First-principles data

BaYCu2Ge2 (P-3m1), Rb-on-Ba substitution, 1-in-4 replacement by SG4 -> electronic density of states near the Fermi level (within about 0.4 eV) 0.404 states/eV per atom
Sr3Ti2RuO9 (Cmmm) by LDA -> electronic density of states near the Fermi level (within about 0.4 eV) 0.261 states/eV per atom, spin polarisation near the Fermi level -1.27 %, largest atomic spin magnetic moment 0.328 Bohr magnetons
Nb2AlC MAX phase (P6_3/mmc) by HSE12s -> electronic density of states near the Fermi level (within about 0.4 eV) 0.295 states/eV per atom
Nb6IrSn (Pm-3), As-on-Sn substitution, 1-in-4 replacement by LAK -> electronic density of states near the Fermi level (within about 0.4 eV) 0.929 states/eV per atom
IrRhCo10Ni2 (Pm) by PBEsol -> electronic density of states near the Fermi level (within about 0.4 eV) 1.246 states/eV per atom, spin polarisation near the Fermi level -47.57 %, largest atomic spin magnetic moment 1.733 Bohr magnetons, energy of mixing ΔE_mix (reference states: RhCo5Ni and IrCo5Ni, both in space group R3m) -1.653 meV per atom
TiTaCu (P4/nmm) by r2SCAN+SOC -> electronic density of states near the Fermi level (within about 0.4 eV) 0.905 states/eV per atom
Hf4ZnAlN2 (P-6m2), neutral vacancy on the Al sublattice, periodic cell with 32 atoms by v2-sregTM -> electronic density of states near the Fermi level (within about 0.4 eV) 0.427 states/eV per atom
Rb4PtAs2 (R-3m) by OFR2 -> electronic density of states near the Fermi level (within about 0.4 eV) 0.694 states/eV per atom
Mn2FeGaC (P4/mmm), neutral Fe-on-Ga antisite defect, periodic cell with 30 atoms by r2SCAN+rVV10 -> electronic density of states near the Fermi level (within about 0.4 eV) 0.466 states/eV per atom, spin polarisation near the Fermi level -18.49 %, total magnetization of the cell 53.51 Bohr magnetons, largest atomic spin magnetic moment 3.131 Bohr magnetons
MoW2O8 (Amm2), N-on-O substitution (site 2 of 6), 6.25% N substitution by HSEsol -> electronic density of states near the Fermi level (within about 0.4 eV) 0.132 states/eV per atom
Ta2Mo2CN3 (P3m1), W-on-Mo substitution (next to 3 C and 3 N), 25% W substitution by LDA -> electronic density of states near the Fermi level (within about 0.4 eV) 0.317 states/eV per atom
Pd2Si (P31m) by PBEsol -> electronic density of states near the Fermi level (within about 0.4 eV) 0.208 states/eV per atom
Zr2PtPd5 (Pbam) by MS-PBEl -> electronic density of states near the Fermi level (within about 0.4 eV) 0.539 states/eV per atom
VCo2B4 (Immm) by HISS -> electronic density of states near the Fermi level (within about 0.4 eV) 0.186 states/eV per atom
TaRhZn2 (Cmm2) by HSE12 -> electronic density of states near the Fermi level (within about 0.4 eV) 0.214 states/eV per atom
La2AsBr2 (P-3m1) by optB88-vdW -> electronic density of states near the Fermi level (within about 0.4 eV) 0.363 states/eV per atom
Fe8Zn (I4/mmm), neutral interstitial B, periodic cell with 27 atoms by HISS -> electronic density of states near the Fermi level (within about 0.4 eV) 0.275 states/eV per atom, spin polarisation near the Fermi level -31.78 %, largest atomic spin magnetic moment 3.030 Bohr magnetons
Au3Cu (Pm-3m), Cd substituting for Au, 1 in 24 by r2SCAN -> electronic density of states near the Fermi level (within about 0.4 eV) 0.288 states/eV per atom
MoPt2Si3 (Pmc2_1), vanadium-on-Mo substitution, 1-in-4 replacement by r2SCAN -> electronic density of states near the Fermi level (within about 0.4 eV) 0.194 states/eV per atom
Sc4IrZn3 (P4/mmm), neutral Sc-on-Zn antisite defect (site 1 of 3), periodic cell with 32 atoms by r2SCAN -> electronic density of states near the Fermi level (within about 0.4 eV) 0.742 states/eV per atom
Mg3Ag4Al (R-3m), neutral Mg-on-Ag antisite defect (8-fold site), periodic cell with 32 atoms by rev-vdW-DF2 -> electronic density of states near the Fermi level (within about 0.4 eV) 0.248 states/eV per atom
MoRhP (Pnma) by SG4 -> electronic density of states near the Fermi level (within about 0.4 eV) 0.482 states/eV per atom
Ru6Al5P (Immm), neutral vacancy on the Al sublattice (site 1 of 3), periodic cell with 24 atoms by optPBE-vdW -> electronic density of states near the Fermi level (within about 0.4 eV) 0.732 states/eV per atom
HfTi3VN5 (Cm), neutral H interstitial, 30-atom cell by HSE06 (remark: doubtful: a missing or small moment may come from starting with too little spin, or none) -> electronic density of states near the Fermi level (within about 0.4 eV) 0.254 states/eV per atom
YPdAuAg (I-4m2) by TM -> electronic density of states near the Fermi level (within about 0.4 eV) 0.446 states/eV per atom
TlCdSb (Pnma), neutral Cd-on-Tl antisite defect, periodic cell with 24 atoms by OFR2 -> electronic density of states near the Fermi level (within about 0.4 eV) 0.182 states/eV per atom
Ag6InGa8 (R-3), neutral vacancy on the Ga sublattice (9-fold site), periodic cell with 30 atoms by HSE06 -> electronic density of states near the Fermi level (within about 0.4 eV) 0.262 states/eV per atom
SrRuGe3 (I4mm), Cu-on-Ru substitution, 1-in-5 replacement by PBEsol -> electronic density of states near the Fermi level (within about 0.4 eV) 0.456 states/eV per atom
Zr8CN7 (P4/mmm), neutral vacancy on the N sublattice (site 2 of 4), periodic cell with 32 atoms by rMS-RPBEl -> electronic density of states near the Fermi level (within about 0.4 eV) 0.329 states/eV per atom
SrCu2O3 (Cmmm), Cd substituting for Sr, 1 in 6 by r2SCAN -> electronic density of states near the Fermi level (within about 0.4 eV) 0.305 states/eV per atom
Sr2ZrTaO6 (P-1), neutral vacancy on the O sublattice (site 3 of 3), periodic cell with 30 atoms by HISS -> electronic density of states near the Fermi level (within about 0.4 eV) 0.205 states/eV per atom
Hf2ZrTaS8 (C2/m) by r2SCAN+D3(BJ)-ATM -> electronic density of states near the Fermi level (within about 0.4 eV) 0.306 states/eV per atom